At the r2SCAN+D3(BJ) level, SeS₂ (P1, #1) shows a calculated smallest direct gap of 2.329 eV.
At the PBEsol level, Hg₄CdS₅ (I4̄, #82) shows a bulk modulus of 60 GPa.
At the PBEsol+DMFT level, VTi₃CN (Imm2, #44) shows a calculated band gap of 0.0 eV.
According to r2SCAN, InKCl₄ (I4₁/a, #88) has a formation energy of -1.7 eV/atom.
According to HSEsol, SnCd₂S₂Se (P3m1, #156) has a volume of 22 Å³/atom.
At the PBEsol level, PbSnMgAs₂ (Cm, #8) shows a density of states within about 0.4 eV of the Fermi level of 0.275 states/eV per atom, a highest zone-centre vibration of the computed cell of 200.1 cm⁻¹ and an energy of mixing from MgSn2As2 and MgPb2As2 in the R-3m structure of 5.026 meV/atom.
According to r2SCAN, CdLiRbS₂ (I4̄m2, #119) has a volume of 24 Å³/atom.
At the r2SCAN level, B₅N₄Sb (Imm2, #44) (on the lattice of B5N4As) (remark: without LO-TO splitting) shows a highest zone-center phonon frequency of 1170 cm-1.
At the PBEsol level, Sn₂Mn₂Y (I4/mmm, #139) (remark: not the ground state) shows a formation energy of -0.2 eV/atom.
According to r2SCAN, Ga₃SbAs₂ (I4̄m2, #119) has a lowest optical phonon at the zone centre (negative if imaginary) of 62.78 cm⁻¹, a mean lattice thermal conductivity at 300 K of 23.69 W/(m K), a lattice thermal conductivity across the c axis at 300 K of 25.97 W/(m K) and a mean lattice thermal conductivity at 300 K with a single isotope of each element of 24.18 W/(m K).
According to r2SCAN+rVV10, AlNiFeTi (F4̄3m, #216) has a density of states within about 0.2 eV of the Fermi level of 0.351 states/eV per atom, a mean Fermi velocity of 3.790 10⁵ m/s, a spin polarisation near the Fermi level of 90.55 % and a largest spin moment on one atom of 1.171 μB.
At the HISS level, Ba3SrAsBiO (Imm2) shows a hole mass (harmonic mean over directions) of 0.296 m_e, a shear modulus (Hill average) of 23.34 GPa, a Young's modulus (Hill average) of 58.29 GPa, a highest zone-centre vibration of the computed cell of 285.1 cm⁻¹, an energy of mixing from Sr4AsBiO and Ba4AsBiO in the I4mm structure of -11.87 meV/atom and a Poisson's ratio (Hill average) of 0.248.
According to PBEsol, HgCd₅S₄Se₂ (P3m1, #156) has a mean electron effective mass of 0.06 m_e.
At the r2SCAN level, baddeleyite-type TiO₂ (P2₁/c, #14) (+4.5% shear strain between [100] and [010]) shows a lowest optical phonon at the zone centre (negative if imaginary) of 125.5 cm⁻¹, a mean electronic relative permittivity of 6.869 and a long-wavelength refractive index (mean over directions) of 2.621. Measurements on unstrained TiO2 (phase not stated) find a refractive index of 2.5 (powder). Measurements on unstrained TiO2 (rutile, P42/mnm) find an electronic permittivity of 7.37 (weighted mean over directions).
According to optB86b-vdW, Sb₂Se₅ (C2/c, #15) (remark: doubtful: it includes the strain energy of another functional's geometry) has a formation energy of 0.0 eV/atom.
At the r2SCAN level, NbRb₂O₃F (I4mm, #107) shows a hole mass (harmonic mean over directions) of 1.663 m_e.
At the r2SCAN level, CuNi (Pm3̄m, #221) (on the lattice of PdCu) (remark: without LO-TO splitting) shows a highest zone-center phonon frequency of 185 cm-1.
According to r2SCAN+D3(BJ), AlSbSiS (P3m1, #156) has a lowest optical phonon at the zone centre (negative if imaginary) of 75.85 cm⁻¹, a mean lattice thermal conductivity at 300 K of 22.27 W/(m K), a lattice thermal conductivity across the c axis at 300 K of 32.26 W/(m K), a lattice thermal conductivity along the c axis at 300 K of 2.297 W/(m K) and a mean lattice thermal conductivity at 300 K with a single isotope of each element of 22.78 W/(m K).
According to r2SCAN, Ga₅ScN₆ (Cm, #8) has a hole mass (harmonic mean over directions) of 0.606 m_e, a highest zone-centre vibration of the computed cell of 677.6 cm⁻¹ and an energy of mixing from GaN and ScN in the F-43m structure of 37.95 meV/atom.
According to vdW-DF-cx, ZnMgS₂ (I4̄2d, #122) has a volume of 22 Å³/atom.
At the PBEsol level, Zn₂PtLa (R3m, #160) shows a volume of 21 Å³/atom.
According to PET-MAD-S 1.6 (machine-learned potential), Si₃GeC₆ (Cm, #8) (+1.5% biaxial strain in the (100) plane) has a volume of 10 Å³/atom.
According to PBEsol, Ni3Al (I4/mmm) has a density of 7.700 g/cm³, a mean distance to the nearest neighbour of 2.468 Å, a lattice constant a of 3.604 Å, a lattice constant c of 6.743 Å and a mean distance from the Ni site to its 8 nearest neighbours of 2.468 Å. Measurements on Ni3Al (Pm-3m) find a density of 7.5 g/cm³.
At the BEEF-vdW level, VZrB₄ (Immm, #71) shows a density of states within about 0.2 eV of the Fermi level of 0.400 states/eV per atom.
According to HSE06, Al₃Pd₂IrY₃ (P6̄2m, #189) (remark: doubtful: it includes the strain energy of another functional's geometry) has a formation energy of -1.0 eV/atom.
At the HSE06 level, PbCa₄O₅ (I4, #79) (on the lattice of Sr4PbO5) (remark: without LO-TO splitting) shows a highest zone-center phonon frequency of 362 cm-1.
At the PBEsol level, Zn₄NiLu (P6̄m2, #187) shows a resistivity times mean free path, ρλ (in the basal plane) of 13.16 10⁻¹⁶ Ω m², a resistivity times mean free path, ρλ (along c) of 10.10 10⁻¹⁶ Ω m², a Poisson's ratio (Hill average) of 0.273, a longitudinal speed of sound in a polycrystal of 4.577 km/s, a transverse speed of sound in a polycrystal of 2.559 km/s and an elastic Debye temperature of 343.4 K.
According to r2SCAN+D3(BJ)-ATM, Sc₃LuN₂O₃ (Cm, #8) (remark: doubtful) has a hole mass (harmonic mean over directions) of 3.105 m_e.
According to WC, MoN₂ (P6₃/mmc, #194) has a calculated band gap of 1.1 eV.
According to DD-r2SCANH, CdAs₂ (I4₁22, #98) (-3% biaxial strain in the (110) plane) has a calculated band gap of 1.1 eV. Experimentally, unstrained CdAs2 (I4122) has a band gap of 1.0 eV (approximate value, crystalline).
According to EV93, ScAcAg₂Se₄ (P2/m, #10) has a mean electron effective mass of 0.71 m_e.
According to OFR2, VPdS2 (P-6m2) has a density of states within about 0.2 eV of the Fermi level of 0.575 states/eV per atom and a mean Fermi velocity of 3.012 10⁵ m/s.